[r2SCAN] NbP [I4₁md], (1 1 0)-oriented surface, film 3.5 angstroms in thickness: E_surf = 2.18 J/m^2
[revPBE] Ga3Al2P5 [R3m], (11-20) surface, 5.8 Å film (remark: doubtful: it includes the strain energy of another functional's geometry): E_surf = 0.81 J/m^2